Calculated properties

## α-cristobalite SiO2(101) with 4.9 single silanols per nm², band of the bend of OH bonded to Si (the 3rd highest in wavenumber of 3 such; 3 modes per cell) at the reacting site after the step O-H* + Hf(OMe)4 → O-Hf(OMe)3* + MeOH, 1.6 nm² cell
PBEsol results
remark: not checked against measurements; the product may have lower forms
infrared intensity (per cell, field normal to the surface): 32 km/mol

## otherwise H-covered Si(001)-2×1, band of the antisymmetric Si-H stretch of SiH3 bonded to Ge (2 modes per cell) at the reacting site after the step SiH3CH3(g) → SiH3* + CH3* (at neighbouring atoms of two dimers in one row (bare Ge and bare Ge)), 2.4 nm² cell
rev-vdW-DF2 results
remark: not checked against measurements; the product may have lower forms
infrared intensity (per cell, field normal to the surface): 7.1 km/mol